Simulation summary

r²SCAN+rVV10 run on Gd-doped polar orthorhombic ZrO2 (Pca2₁) with Gd on 6.25% of cation sites and charge-compensating vacancies on 1.56% of O sites, (001) film at -1% biaxial strain, one quasi-random Zr30Gd2O63 cell finished: mean Born effective charge of Gd = 4.07 e, mean Born effective charge of Zr = 5.35 e, mean Born effective charge of O = -2.68 e
r²SCAN+rVV10 run on (Gd,Si):HfO2, tetragonal P42/nmc, 6.25% Gd plus 3.12% Si cation-site substitution with compensating vacancies on 1.56% of O sites, stress-free, one quasi-random Hf29Gd2SiO63 cell (remark: the tetragonal cell is distorted, and is tetragonal only on average; the cell is held, and may deform if free; the atoms moved further after the cell was relaxed, which leaves some stress) finished: mean Born effective charge of Gd = 4.04 e, mean Born effective charge of Hf = 5.21 e, mean Born effective charge of Si = 3.74 e, mean Born effective charge of O = -2.59 e
r²SCAN+rVV10 run on monoclinic (P21/c) ZrO2 with Gd on 6.25% of the cation sites, Ga on 6.25% of the cation sites and compensating vacancies on 3.12% of the O sites, stress-free, one quasi-random Zr28Gd2Ga2O62 cell finished: mean Born effective charge of Gd = 4.00 e, mean Born effective charge of Zr = 5.23 e, mean Born effective charge of Ga = 3.48 e, mean Born effective charge of O = -2.60 e
r²SCAN+rVV10 run on monoclinic (P21/c) ZrO2 with Gd on 6.25% of the cation sites, Ge on 3.12% of the cation sites and compensating vacancies on 1.56% of the O sites, stress-free, one quasi-random Zr29Gd2GeO63 cell finished: mean Born effective charge of Gd = 4.00 e, mean Born effective charge of Zr = 5.27 e, mean Born effective charge of Ge = 4.00 e, mean Born effective charge of O = -2.61 e